Simulation summary

compound; symmetry; system; method; result
wurtzite AlN; P63mc; bismuth-for-aluminum substitution; DFT-r2SCAN; "distance between Bi and its nearest neighbor N in the -1 charge state 2.25 Å; distance of the Bi atom from the lattice site, charge -1 0.27 Å; distance between Bi and its nearest neighbor N in the -2 charge state 2.27 Å; distance of the Bi atom from the lattice site, charge -2 0.40 Å"
hexagonal GaN; -; bismuth-for-gallium substitution; DFT-r2SCAN; "distance between Bi and its nearest neighbor N in the +2 charge state 2.10 Å; distance of the Bi atom from the lattice site, charge +2 0.02 Å; distance between Bi and its nearest neighbor N in the +1 charge state 2.18 Å; distance of the Bi atom from the lattice site, charge +1 0.02 Å; distance between Bi and its nearest neighbor N in the 0 charge state 2.24 Å; distance of the Bi atom from the lattice site, charge 0 0.06 Å"
ordered Ga0.125Al0.875N; Cm; bismuth-for-gallium substitution, atomically ordered alloy; DD-RSH-CAM; "distance between Bi and its nearest neighbor N in the +2 charge state 2.05 Å; distance of the Bi atom from the lattice site, charge +2 0.02 Å; distance between Bi and its nearest neighbor N in the +1 charge state 2.15 Å; distance of the Bi atom from the lattice site, charge +1 0.02 Å; distance between Bi and its nearest neighbor N in the 0 charge state 2.20 Å; distance of the Bi atom from the lattice site, charge 0 0.08 Å"
alpha-Si3N4; P31c; bismuth-for-silicon substitution, 6c Wyckoff site, 4 N neighbors, mean distance 1.74 Å; DFT-HSE06; "distance between Bi and its nearest neighbor N in the -5 charge state 2.41 Å; distance of the Bi atom from the lattice site, charge -5 1.97 Å"